Simulation summary

DFT-r2SCAN run on Al3Ni (Pnma), native aluminum interstitial (Al_i), displacing one Ni atom from its lattice site finished: relaxation volume in a 192-site supercell = 20.2 Å^3, nearest defect atom–Ni distance = 2.42 angstrom
HSE06 ΔSCF on r2SCAN+rVV10 geometries run on OH-terminated α-cristobalite SiO2(101) bearing 4.9 single Si–OH groups per square nanometer, C atom (in C10H18HfNO; bonded to H, 2 C and Hf; one of 5 alike) of the adsorbed product of the step O-Hf(C5H5)(NMe2)2* + iPrOH → O-Hf(C5H5)(NMe2)(OiPr)* + HNMe2 (earlier: HfCp(NMe2)3 binds at O-H and loses NMe2 as HNMe2), surface coverage 0.61 nm⁻² (remark: not checked against measurements; the product may have lower forms) finished: C 1s chemical shift ΔEb against C with H, 2 C and Hf neighbours in HfCp(NMe2)3 vapour = 0.32 eV
r2SCAN+rVV10 run on bare C54-TiSi2(001), reaction MoOF4 → MoOF3* + F*, 1.57 nm² cell (remark: not checked against measurements; other bonds change too; the slab has a lower form) finished: ΔE_rxn (separated reactants → adsorbed products) = -5.68 eV
r2SCAN+rVV10 run on hydroxylated monoclinic HfO2(-111), with 2.3 terminal OH and 2.3 bridging OH per nm², C atom (bonded to O and W, and to O of the surface) of intact adsorbed W(CO)6, coverage 0.76 per nm² (remark: a bond of the surface opens) finished: bond distance R(C–O) = 1.28 angstrom, bond distance R(C–W) = 2.21 angstrom, bond length between adsorbate C and surface O = 1.32 angstrom, height above the topmost non-hydrogen atom of the adsorbate-free surface = 0.5 angstrom
RPBE + dilute-defect thermodynamics run on CuAl2 (I4/mcm), Cu on Al's site (remark: not checked against measurements) finished: apparent defect formation energy at 300 °C, stoichiometric composition = 0.58 eV, effective formation energy at 300 °C with 0.2 at.% excess Al = 1.15 eV, effective formation energy at 300 °C with 0.2 at.% excess Cu = 0.00 eV
r2SCAN+rVV10 run on one Pt atom on free-standing monolayer 1H-MoSe2 with two Se vacancies, one in each face and as close as they can be, at the transition state for passing through (remark: the spin state depends on the k-mesh; the top is a crossing of two electronic states) finished: local magnetic moment on the Pt atom from Hirshfeld partitioning = 0.00 μ_B, total spin magnetic moment = 0 μ_B
DFT-PBEsol run on wurtzite GaN (P63mc), interstitial Cl, in the lowest form on its migration path (remark: a rival form or path lies close; not checked against measurements) finished: lowest principal value of the defect elastic dipole, q = +1, Fermi energy at the valence-band maximum (expansion positive) = 14.4 eV, second-largest principal value of the elastic dipole tensor Pij at q = +1 with the Fermi level at the valence band edge (positive sign for expansion) = 20.5 eV, maximum eigenvalue of the elastic dipole tensor Pij for q = +1 and EF = E_VBM (positive = expansive) = 31.3 eV
PBE0-D3(BJ) on r2SCAN+rVV10 geometries run on amorphous Si36N22C28H54 (SiCN:H, [H] = 39 at.%), one Kr atom, energetically preferred site in one glass model, centered 2.97 Å from the nearest atom of the unperturbed network, closest approach Kr–H at 2.97 Å (remark: not checked against measurements; the glass is a bond-switching model) finished: incorporation energy E_inc (free-gas reference, negative means bound) = -0.34 eV
transition-state theory on r2SCAN+rVV10 (no better than guessing on published processes) run on pristine Cu(111) compared to a-SiO2 with a surface OH density of 4.1 per nm², initial uptake of trimethylaluminium after the inhibitor acetic acid (100 Pa; a full layer wherever it stays), 10 Pa precursor partial pressure (remark: this method missed its lab check on sticking probabilities; first steps on ideal surfaces, not a film's selectivity; one patch of a glass that a learned potential made; the slab has a lower form; this approach missed its lab check on selectivity; uptake on Cu(111) is rough; uptake on SiO2 may be too low) finished: log10(R_Cu(111)/R_SiO2) for uptake at 250 °C = 0.6
rev-vdW-DF2 run on adsorbed CHNH on β-phase Mo2N(001) with a mixed Mo–N termination finished: q_Bader(ads) = -0.97 e, adsorption-induced work function shift Δφ for a surface area of 1.08 nm² per adsorbate = -0.20 eV, maximum harmonic vibrational wavenumber of the adsorbate = 3350 cm^-1
DFT-r2SCAN run on interstitial H in amorphous InGaZnO4 (cooled at 270 K/ps), charge +1, as a hydroxyl whose O is bonded to Ga at 1.87 Å, In at 2.14 Å, with the next O 1.56 Å from H (remark: a learned potential made the glass; this method's wavenumbers just missed their lab check) finished: ν_O-H (harmonic) = 2636 cm^-1, d(O–H) = 1.021 angstrom, net charge on H by Bader partitioning = 0.64 e
LAK on r2SCAN geometries run on amorphous In2O3, O atom (bonded to 3 In; 3.09 Å from the defect) at interstitial H (charge +1; as a hydroxyl; nearest metals In at 2.6 Å, In at 2.6 Å, In at 2.9 Å, In at 3.0 Å and In at 3.2 Å) (remark: such values missed their lab check; a learned potential made the glass) finished: ¹⁷O quadrupole coupling constant (C_Q) = -2.19 MHz